Calculated properties

With HSE06, we obtain for KPrGeSe4 (P21) (remark: 4f levels left out) a calculated band gap Eg of 2.62 eV.
Calculations on Ir3Si (iridium silicide) (P4/mmm) with r2SCAN yield a maximum local magnetic moment of 0.67 μ_B, a saturation magnetization of 0.25 T, a Fermi-level spin polarization magnitude of 19 % and a FM stabilisation energy against the most favourable competing order of 12 meV per magnetic atom.
With r2SCAN+rVV10, we obtain for NaAs (P212121) an atomic volume of 23.6 Å³ per atom.
With r2SCAN, we obtain for CaEu2(BO3)2 (R-3m) a net magnetic moment μ of 1.27 μB per atom.